DFT results

| Formula | Space group | System | Method | Energy relative to the unstrained cell [meV/atom] | Uniaxial stress, positive in tension [GPa] |
|---|---|---|---|---|---|
| Pt3Ag | Cmmm | -1.5% uniaxial strain along [001] | PET-OMat-S (machine-learned potential) | 2.775 | -3.914 |
| CuNbO3 | R-3c | -3% uniaxial strain along [11-20] | DFT-PBE | 3.762 | -3.506 |